Computed values

transition-state theory on optB88-vdW//r²SCAN+rVV10 gives aniline adsorbed on amorphous SiO2 with 4.1 OH per nm² (1.45 nm² cell, gas at 10 Pa) (remark: not checked against measurements; one patch of a glass that a learned potential made; the slab has a lower form) a log10 of the equilibrium fractional coverage by the intact molecule, ignoring reactions (250 °C) of -1.5. transition-state theory on optB88-vdW//r²SCAN+rVV10 gives tricarbonyl(cycloheptatriene)molybdenum adsorbed on a full inhibitor layer of trimethoxy(propyl)silane (bound by Si(nPr)(OMe)3 → SiC5H13O2* + CH2O* + ½ H2; 2.0 per nm²) on bare W(110) (1.48 nm² cell, gas at 10 Pa) (remark: not checked against measurements; with estimated vibrations) a log10 of the equilibrium fractional coverage by the intact molecule, ignoring reactions (250 °C) of -4.5. transition-state theory on ωB97M-V//r²SCAN+rVV10 predicts that tetrakis(dimethylamido)titanium adsorbed on a full inhibitor layer of acetylacetone (enol) (bound by Hacac + NH2* → C5H7O2* + NH3; 3.4 per nm²), less one molecule per cell, on amorphous Si₃N₄ with surface densities of 4.3 NH₂ and 4.3 NH per nm² (1.16 nm² cell, gas at 10 Pa) (remark: not checked against measurements; one patch of a glass that a learned potential made; the slab has a lower form; with estimated vibrations) has a log10 of the equilibrium fractional coverage by the intact molecule, ignoring reactions (250 °C) of -10.9. transition-state theory on r²SCAN+rVV10 predicts that isopropoxodimethylaluminium adsorbed on a full inhibitor layer of butanethiol (bound by BuSH → C4H9S* + ½ H2; 5.7 per nm²) on clean (0001) surface of ruthenium (1.57 nm² cell, gas at 10 Pa) (remark: not checked against measurements; with estimated vibrations) has a log10 of the equilibrium fractional coverage by the intact molecule, ignoring reactions (250 °C) of -9.9. transition-state theory on r²SCAN+rVV10 gives MoF6 adsorbed on a full inhibitor layer of butylphosphonic acid (bound by BuPO3H2 + OH* → PC4H10O3* + H2O; 5.4 per nm²) on amorphous Al₂O₃ with 7.2 OH/nm² (1.11 nm² cell, gas at 10 Pa) (remark: not checked against measurements; one patch of a glass that a learned potential made; the reference layer relaxed to a lower form; the slab has a lower form; with estimated vibrations) a log10 of the equilibrium fractional coverage by the intact molecule, ignoring reactions (400 °C) of -9.3.